Computed values

formula, space group, theory, wavelength (dip in reflectance) [nm], reflectance (dip in reflectance) [%]
InSn4Bi, C2/m, DFT (r2SCAN), 720, 76
PrCo2B2, I4/mmm, DFT (r2SCAN), 400, 34
Ni3CuZn4, "I4/mmm, no. 139", DFT (r2SCAN), 420, 36
Ca5Au4Zn, "P4/mmm, no. 123", DFT (r2SCAN), 520, 33
Ca2RhP, "Amm2, no. 38", DFT (r2SCAN), 460, 39
La3Ga2Al4, C2/m, DFT (r2SCAN), 530, 46
Mg3Ga6Al, "Immm, no. 71", DFT (r2SCAN), 570, 76
Sc2Ir4AlSi3, P-4m2, DFT (r2SCAN), 560, 46
Zr4C2BiP, "P-6m2, no. 187", DFT (r2SCAN), 430, 37
Y2MgIr, P4/mmm, DFT (r2SCAN), 690, 45
SrAu3Zn2, "Cmcm, no. 63", DFT (r2SCAN), 730, 66
Ca3CuAl4, "Pmmn, no. 59", DFT (r2SCAN), 440, 49
La2MgPd4Ge3, "P-4m2, no. 115", DFT (r2SCAN), 400, 36
SrPtSn2Ge, "I4mm, no. 107", DFT (r2SCAN), 690, 53
Rb5CeO4, "Cmmm, no. 65", r²SCAN+rVV10, 700, 2
Li3NdSb2, "P-3m1, no. 164", DFT (r2SCAN), 520, 36
Ti5TaRh4, "P4/mmm, no. 123", DFT (r2SCAN), 480, 45
SrIrIn2, "Cmcm, no. 63", DFT (r2SCAN), 400, 44
Tb3CuAl3Ge2, P-62m, DFT (r2SCAN), 530, 50
ScZr3Rh12, "P4/mmm, no. 123", DFT (r2SCAN), 520, 47
Sc4Co3Pt, "R-3m, no. 166", DFT (r2SCAN), 470, 44
Mg5Cu4, "C2/m, no. 12", DFT (r2SCAN), 680, 68
BaRu2Ga2B, "P4/mmm, no. 123", DFT (r2SCAN), 560, 38
BaLa3Ru, Pmmm, DFT (r2SCAN), 480, 49